First-principles data

| formula | case | functional | remark | result |
|---|---|---|---|---|
| amorphous SiO2 of low density | one Ar atom, at one cell's bottleneck, in a ring of 8 Si and 8 O atoms, centred 2.36 Å from the nearest atom of the undisturbed glass, closest contact Ar to O 2.73 Å | r2SCAN on r2SCAN+rVV10 geometries | not checked against measurements; the glass is a bond-switching model | barrier to permeation (highest point of the easiest path through the glass, relative to the free gas) 0.88 eV; barrier to diffusion (highest point of the easiest path through the glass, relative to the lowest site) 0.94 eV |
| interstitial Mg in amorphous Al₂O₃ | EF halfway between the valence and conduction band edges | HSE06 on r2SCAN geometries | not checked against measurements; a learned potential made the glass | most stable charge state 2 e |
| gaseous Ge(hmds)⁻ | triplet, anion of: (bis(trimethylsilyl)amido)germanium | B2GP-PLYP-D3(BJ)//ωB97X-D3(BJ) | the singlet is spin-contaminated, so the true gap is probably about twice this | electronic energy of the singlet relative to the triplet 0.22 eV |
| CsCl-type RuAl | Ru antisite on the Al site (Ru_Al) | DFT-r2SCAN | not checked against measurements | relaxation volume 2.4 Å³; change in the total moment from the defect 3.1 μB; slope of the formation energy with tensile biaxial strain in the (001) plane -36 meV/%; slope of the formation energy with tensile strain under uniaxial stress along [100] -12 meV/% |
| Al-doped Σ5 (001) twist grain boundary of bcc Mo | areal solute density 1.01 atoms/nm² | DFT-r2SCAN | this method missed its lab check | segregation energy from its most stable site in bulk Mo (negative if bound) (most stable site) -0.29 eV |
| surface reaction SiClN(CH₃)₂(a) → N(CH₃)₂(a) + SiCl(a) on ZrSi₂(021) terminated by Si (cell with c < a < b) | - | optB88-vdW//rev-vdW-DF2 | not checked against measurements | reaction energy (each species adsorbed separately) -0.72 eV |
| monoclinic (P21/c) HfO2 with Al on 6.25% of the cation sites and F on 3.12% of the anion sites | stress-free, one quasi-random Hf30Al2O62F2 cell | DFT-PBEsol | - | mean static permittivity (at fixed strain) 18.1; lowest principal static permittivity (at fixed strain) 14.9; middle principal static permittivity (at fixed strain) 19.0; highest principal static permittivity (at fixed strain) 20.4 |
| amorphous 2:1:1 indium-gallium-zinc oxide | Zn atom (bonded to 5 O at 1.93 to 2.28 Å), melt-quench model no. 3, without defects | DFT-r2SCAN | such values missed their lab check; a learned potential made the glass | quadrupole coupling C_Q of ⁶⁷Zn -19.9 MHz; field-gradient asymmetry η 0.64 |
| wurtzite AlN | substitutional S on the N site (S_N), direction-averaged, q = +1, n_def = 1e20 cm⁻³, carrier-phonon scattering not included | r2SCAN + T-matrix and Boltzmann transport | this method missed its lab check on dopants that give free carriers; the defect's scattering is probably a little low | lattice thermal conductivity at 300 K (with only the defect's force-constant change) 226 W/(m K) |
| substrate-free ZrO₂ film 6 cation layers thick, cut parallel to the (-111) plane of the monoclinic P21/c crystal | pristine surface, (2×1) cell | PBEsol on r2SCAN+rVV10 geometries | not checked against measurements | surface energy (mean of both faces) 1.08 J/m2; energy relative to the bulk monoclinic (P21/c) phase 249.7 meV per cation; magnitude of the difference between its faces' vacuum levels 0.00 eV |
| the product complex of the gas-phase ligand exchange MoO2Br2 + AlH(CH3)2 → MoH(O)2Br + Al(CH3)2Br | singlet | PW6B95-D3(BJ)//ωB97X-D3(BJ) | not checked against measurements | enthalpy at 298 K relative to the separated reactants -159.0 kJ/mol |
| Si(100)-(2×1), with one F on each dimer atom | etch step (*Ge)SiF3 → *GeF + SiF2(g) (SiF2 leaving; once the site has reacted with 2 F2; Ge in place of two of the site's Si neighbours), 1.18 nm² cell | r2SCAN+rVV10 | other bonds change too | zero-point correction to the reaction energy (to the separated products) -0.10 eV |